Calculated properties

Formula & Space group & Case & Theory & Remark & Result \\
\hline
GaAl₃P₄ & P4̄3m, No. 215 & substitutional erbium impurity at the aluminum site, an ordered alloy & DFT-r2SCAN & - & Bader charge of the Er atom (defect charge 0) 1.75 e \\
α-quartz silicon(IV) oxide & P3₂21, No. 154 & substitutional erbium impurity at the silicon site & DFT-r2SCAN & this charge state isn't settled & Bader charge of the Er atom (defect charge +2) 2.28 e; Bader charge of the Er atom (defect charge -1) 2.19 e \\
HfZrO4 & P-1 & Er on Hf's site, an ordered alloy & DFT-r2SCAN & - & Bader charge of the Er atom (defect charge +1) 2.19 e; Bader charge of the Er atom (defect charge -1) 2.20 e \\
cubic diindium trioxide & - & substitutional erbium impurity at the indium site, on the 24d site with 6 O neighbours at a mean 2.19 Å & DFT-r2SCAN & this charge state isn't settled & Bader charge of the Er atom (defect charge +2) 2.17 e \\
2H-WSe2 & P63/mmc & Er on W's site & r2SCAN+rVV10 & - & Bader charge of the Er atom (defect charge -2) 1.57 e; Bader charge of the Er atom (defect charge -3) 1.55 e \\
2H-moly disulfide & P6₃/mmc, No. 194 & substitutional erbium impurity at the molybdenum site & r2SCAN+rVV10 & - & Bader charge of the Er atom (defect charge 0) 1.67 e; Bader charge of the Er atom (defect charge -2) 1.63 e; Bader charge of the Er atom (defect charge -3) 1.61 e \\